- hexagonal iron monogermanide (space group P6/mmm), -3.6% uniaxial strain parallel to [1-100]: r²SCAN DOS within ~0.2 eV of E_F 0.540 states/eV per atom, spin polarisation in the vicinity of the Fermi level 1.10 %, maximum atom-resolved spin moment 2.369 μ_B, strain-induced change in total energy 13.66 meV atom⁻¹, uniaxial normal stress (compression negative) -8.217 GPa [expt.: unstrained FeGe (hexagonal, P6/mmm): ordered moment 1.67 μB (for Fe, 4.2 K)]